Relaxed structures from a DFT study of the reaction Pt(CH3)3(Cp)* → Pt(CH2)(CH3)2(Cp)* + H* on Si-terminated PtSi(011) (axes b < a < c) precovered with 5.7 I per nm²

They can include metastable forms and reference structures, such as a clean host or a free molecule. Learned potentials proposed many of the starting structures, and made any amorphous part.

A slab (I9Pt48Si48), relaxed in rev-vdW-DF2 with the first 48 atoms held:
105
Lattice="13.2958 0 0 -5.9615 11.8844 0 0 0 30" pbc="T T F"
Si 6.135 1.099 6
Si 12.101 1.52 6
Si 1.321 4.07 6
Si 7.286 4.491 6
Si -3.494 7.041 6
Si 2.472 7.462 6
Si 4.988 10.012 6
Si -2.342 10.433 6
Pt 3.877 0.831 6.859
Pt 8.06 2.352 6.859
Pt -0.938 3.802 6.859
Pt 3.245 5.323 6.859
Pt 7.544 6.773 6.859
Pt -1.569 8.294 6.859
Pt 2.729 9.744 6.859
Pt 6.912 11.265 6.859
Pt 10.164 0.376 7.21
Pt 1.167 1.826 7.21
Pt 5.35 3.347 7.21
Pt 9.648 4.797 7.21
Pt 0.535 6.318 7.21
Pt 4.834 7.768 7.21
Pt -4.279 9.289 7.21
Pt 0.019 10.739 7.21
Si 7.906 0.108 8.069
Si 10.422 2.658 8.069
Si 3.091 3.079 8.069
Si 5.607 5.629 8.069
Si -1.723 6.051 8.069
Si 0.793 8.601 8.069
Si 6.758 9.022 8.069
Si -4.021 11.572 8.069
Si 4.608 0.151 9.099
Si 7.124 2.701 9.099
Si -0.206 3.122 9.099
Si 2.31 5.672 9.099
Si 8.275 6.093 9.099
Si -2.505 8.643 9.099
Si 3.461 9.065 9.099
Si 5.977 11.615 9.099
Pt 0.567 0.984 9.958
Pt 4.866 2.433 9.958
Pt 9.049 3.955 9.958
Pt 0.051 5.405 9.958
Pt 4.234 6.926 9.958
Pt 8.533 8.376 9.958
Pt -0.58 9.897 9.958
Pt 3.719 11.347 9.958
Pt 6.962 0.485 10.288
Pt 11.166 1.966 10.286
Pt 2.121 3.443 10.272
Pt 6.352 4.929 10.267
Pt -2.681 6.403 10.315
Pt 1.548 7.899 10.266
Pt 5.794 9.384 10.272
Pt -3.264 10.869 10.257
Si 2.858 1.297 11.08
Si -1.969 4.258 11.126
Si 4.111 4.62 11.091
Si 6.518 7.241 11.081
Si -0.687 7.583 11.103
Si 1.713 10.21 11.082
Si 7.791 10.559 11.079
Si 8.945 1.655 11.169
Si -0.438 1.217 12.245
Si 8.023 4.197 12.221
Si 5.544 1.65 12.282
Si 0.729 4.614 12.282
Si 3.206 7.173 12.29
Si 9.195 7.561 12.282
Si -1.592 10.138 12.265
Si 4.378 10.528 12.273
Pt 10.495 0.901 13.014
Pt -3.926 9.88 13.04
Pt 1.554 2.39 13.064
Pt 5.685 3.953 13.059
Pt 0.865 6.926 13.065
Pt 5.206 8.35 13.065
Pt 0.394 11.344 13.059
Pt 3.588 0.43 13.166
Pt -1.182 3.449 13.189
Pt 3.016 4.877 13.186
Pt 9.975 5.352 13.172
Pt 7.233 6.383 13.176
Pt -1.809 7.851 13.184
Pt 2.412 9.361 13.182
Pt 6.701 10.81 13.173
Pt 7.833 1.969 13.288
Si 1.313 0.154 14.097
Si 3.818 2.721 14.114
Si 4.946 6.132 14.119
Si 7.483 8.669 14.115
Si 0.122 9.115 14.108
Si 2.629 11.678 14.131
Si -1.027 5.719 14.155
Si 9.201 3.532 14.553
I 11.239 2.272 15.609
I -0.717 9.587 16.391
I 0.876 0.369 16.534
I 4.433 2.232 16.453
I -0.347 5.579 16.539
I 4.23 6.452 16.463
I 8.07 8.26 16.475
I 3.148 11.014 16.469
I 8.065 4.22 16.658
